Computed values

Crystal; Symmetry; System; Functional; Remark; Result
a free-standing (111) film of 6 cation layers cut from cubic (fluorite, Fm-3m) CeO2; -; 1×2 cell, bare, doped with 2 La for Ce and 1 O vacancy per 102 Å² cell, dopants in the outermost cation layer; one-shot HSE06 on r²SCAN+rVV10 orbitals and geometries; "not checked against measurements; one-shot gaps come out too wide in this compound; the k-mesh can miss a band edge"; "electron affinity of the surface near the dopants 2.57 eV; surface electron affinity on the side of the slab furthest from the dopant atoms 2.76 eV; calculated electronic band gap (counting any surface states) 4.4 eV"
reaction WOCl4(g) + 8/17 (CH3)3CNH2(g) → W(s) + 5/17 CH3CCH(g) + CO(g) + 4/17 N2(g) + 4 HCl(g); -; -; ωB97M-V with measured sublimation enthalpies; this method missed its lab check; reaction enthalpy at 298 K 2.77 eV
the product complex of the gas-phase protolysis ZrH2Cl2 + H2 → ZrH3Cl + HCl; -; singlet; PBE0-D3(BJ)//ωB97X-D3(BJ); not checked against measurements; 298 K enthalpy referenced to the isolated reactants 173.2 kJ/mol
Ru; P6_3/mmc; interstitial N paired with Ta substituting for Ru, 96-site supercell, 3.63 Å apart, sharing 2 host neighbours, N beside 6 Ru; DFT-r2SCAN; not checked against measurements; binding energy Eb (positive values indicate an attractive interaction) 0.083 eV
As2Se3 with an amorphous structure; -; one CO molecule, at one cell's lowest site, centred 3.26 Å from the nearest atom of the undisturbed glass, closest contact O to Se 3.35 Å, at rest; r²SCAN+rVV10; a learned potential made the glass; "net molecular charge (Bader) -0.06 e; molecular bond length d 1.140 Å; max. atomic displ. (host atoms) 0.30 Å; glass deformation energy E_def 0.03 eV"
monoclinic HfO2; P2_1/c; Al–Cu complex (Al_Hf–Cu_i), in its lowest form at each charge; DD-r²SCAN; not checked against measurements; "ΔV_rel (q = +1, EF = EV) 0.3 Å^3; relaxation volume at charge +1, Fermi level at the bottom of the conduction band 1.6 Å^3"
overall reaction MoF6(g) + 6 SiH(CH3)3(g) → Mo(s) + 6 SiF(CH3)3(g) + 3 H2(g); -; -; ωB97M(2) with measured sublimation enthalpies; the same calculation in ωB97M-V missed its lab check; reaction enthalpy at 298 K -8.85 eV
Mg_4 on the (101) surface of α-cristobalite SiO2 bearing 4.9 F atoms per nm²; -; unreacted with the surface; r²SCAN+rVV10; "this method missed its lab check; the flat form may be barely stable, or a saddle; the flat form isn't level"; energy change on going from the flat-lying to the heaped or upright form -0.80 eV
Al-to-Ru ligand transfer on Al/Ru-terminated RuAl(110) (Al(CH3CH(CH2)CH3)3Cl* + RuCl3* → Al(CH3CH(CH2)CH3)2Cl* + Ru(CH3CH(CH2)CH3)Cl3*); -; -; RPBE//rev-vdW-DF2; this method puts whole depositions too far uphill; energy of reaction with all species adsorbed separately -1.51 eV
octafluorocyclobutane adsorbed on bare Ta(110); -; coverage 0.81 per nm², intact; r²SCAN+rVV10; -; min. nonbonded d(F···Ta), F in adsorbate, Ta in surface 3.29 Å
pristine (100) face of ZrN; -; ordered monolayer of the amine C18H39N (R-NH2 → RNH2*, R = octadecyl), 3.82 molecules per nm², 2 per cell; rev-vdW-DF2; -; "number of gauche defects in the tails 0 per cell; mean number of adsorbate–substrate bonds 1 per molecule; mean molecule–substrate nitrogen–zirconium bond distance 2.46 Å"
Ni2Al3; P-3m1; free-standing 0.74 nm diameter [10-10] nanowire, 22 atoms per repeat, as Al14Ni8; RPBE on rescaled r²SCAN geometries; "this method missed its lab check on elements' work functions; partly reconstructed from the ideal cut; a lower structure may have been missed; counted from a Fermi level inside its gap"; workfunction ϕ 4.23 eV
conversion of NH2OH and Si(OH)3(GeH3) to Si(OH)3(ONH2) and GeH4 in an aqueous medium; -; undissociated molecules at 1 mol/L in pure water, no explicit solvent; ωB97M-V/SMD//B3LYP-D4; checked against only a few measurements; "reaction free energy at 25 °C -97.6 kJ/mol; electronic reaction energy -94.4 kJ/mol"
single-layer hexagonal BN; -; reaction ZnEt2 → ZnEt* + Et* (dissociative adsorption), 1.35 nm² cell; r²SCAN+rVV10; so low a frequency is only rough; saddle-point imaginary-mode frequency (lower bound) 121 cm^-1
OsAl; Pm-3m; neutral Os vacancy, rich limits set by the pure elements or spontaneous vacancies, ignoring other compounds; DFT-r2SCAN; not checked against measurements; "formation energy in the Os-rich limit 1.46 eV; formation energy in the Al-rich limit 0.57 eV"
HCl* dissociation to Cl* + H* on Cl-precovered (5.2 nm⁻²) Si-terminated NbSi2(10-12); -; 1.53 nm² cell; harmonic transition-state theory on r²SCAN+rVV10//rev-vdW-DF2; the same calculation in rev-vdW-DF2 missed its lab check on clean surfaces' barriers; "base-10 logarithm of the forward reaction rate constant in s⁻¹ at 200 °C 10.1; base-10 logarithm of the forward reaction rate constant in s⁻¹ at 300 °C 10.4; base-10 logarithm of the forward reaction rate constant in s⁻¹ at 400 °C 10.7; log10(k_rev/s⁻¹) at 300 °C, per site at unit coverages 1.5"